We ran HSE06 on r2SCAN geometries on an O atom (bonded to 2 In and 2 Zn at 1.98 to 2.18 Å) in amorphous indium zinc oxide with an atomic In:Zn ratio of 1:3 (melt-quench model no. 2, without defects) (remark: such values missed their lab check; a learned potential made the glass) and found that its C_Q (e²qQ/h) of ¹⁷O is 3.37 MHz.
When an O atom (bonded to 2 Ga and 1 Zn; 2.85 Å from the defect) at an O vacancy (charge +2; the missing O was bonded to 1 Ga and 2 Zn; nearest metals Ga at 2.0 Å, Ga at 3.0 Å, Zn at 3.0 Å, Zn at 3.0 Å and Ga at 3.1 Å) in amorphous phase of InGaZnO4 (270 K/ps quench) is calculated with LAK on r2SCAN geometries (remark: such values missed their lab check; a learned potential made the glass; includes a lasting rearrangement of the glass), the C_Q (e²qQ/h) of ¹⁷O is 4.70 MHz.
We ran HSE06 on r2SCAN geometries on an O atom (bonded to 2 In and 2 Ga; to 1 In and 2 Ga without the defect; 2.74 Å from the defect) at an O vacancy (charge 0; the missing O was bonded to 1 In and 2 Ga; nearest metals Ga at 1.6 Å, Ga at 1.7 Å, In at 2.0 Å, Ga at 3.0 Å and Ga at 3.3 Å) in amorphous In-Ga-Zn oxide (In:Ga:Zn = 1:4:1) (remark: such values missed their lab check; a learned potential made the glass) and found that its C_Q (e²qQ/h) of ¹⁷O is -3.21 MHz.
When an O atom (neighbours Zn at 1.92 Å (which has 4 O), Zn at 1.97 Å (4 O), In at 2.09 Å (4 O), In at 2.34 Å (6 O); 2.88 Å from the defect) at an O vacancy holding one H (charge +1; as H on metal; the missing O was bonded to 1 In, 1 Ga and 2 Zn; nearest metals Ga at 1.9 Å, Zn at 2.0 Å, In at 2.5 Å, Zn at 2.6 Å and Zn at 3.3 Å) in amorphous phase of In-Ga-Zn-O with 1:1:4 cation stoichiometry is calculated with LAK on r2SCAN geometries (remark: such values missed their lab check; a learned potential made the glass), the C_Q (e²qQ/h) of ¹⁷O is 4.16 MHz and the asymmetry parameter η of the electric field gradient tensor is 0.30.
When an O atom (bonded to 4 In at 2.12 to 2.40 Å) in glassy In2O3 (melt-quench model no. 3, without defects) is calculated with HSE06 on r2SCAN geometries (remark: such values missed their lab check; a learned potential made the glass), the C_Q (e²qQ/h) of ¹⁷O is -2.69 MHz.
When an O atom (bonded to 3 Ga and 1 Zn at 1.84 to 2.27 Å) in amorphous In-Ga-Zn oxide (In:Ga:Zn = 1:2:1) (defect-free, quenched sample 3) is calculated with r2SCAN with semicore states (remark: such values missed their lab check; a learned potential made the glass), the C_Q (e²qQ/h) of ¹⁷O is 4.17 MHz.
When an O atom (bonded to 3 Ga; 3.29 Å from the defect) at an O vacancy (charge +2; the missing O was bonded to 3 Ga; nearest metals Ga at 2.3 Å, Ga at 2.4 Å, Ga at 2.7 Å, Ga at 3.0 Å and Ga at 3.3 Å) in glassy Ga2O3 is calculated with DFT-r2SCAN (remark: such values missed their lab check; a learned potential made the glass), the C_Q (e²qQ/h) of ¹⁷O is 6.35 MHz and the asymmetry parameter η of the electric field gradient tensor is 0.29.
We ran HSE06 on r2SCAN geometries on an O atom (bonded to 3 Zn; 3.43 Å from the defect) at an O vacancy (charge +2; the missing O was bonded to 1 Ga and 2 Zn; nearest metals Zn at 2.1 Å, Ga at 2.5 Å, Zn at 2.5 Å, Ga at 2.6 Å and Ga at 3.7 Å) in amorphous gallium zinc oxide with an atomic Ga:Zn ratio of 1:2 (remark: such values missed their lab check; a learned potential made the glass; the sign means little, as η is near 1) and found that its C_Q (e²qQ/h) of ¹⁷O is 3.44 MHz.